{"compound": "tetragonal BeCN₂", "space_group": "I-42d", "method": "r²SCAN", "lattice parameter a [Å]": 7.722, "unit-cell edge length c [Å]": 5.053, "ρ_calc [g/cm3]": 2.162, "mean nearest-neighbour (NN) spacing [Å]": 1.345, "mean C–neighbor distance (2 nearest neighbors) [Å]": 1.219}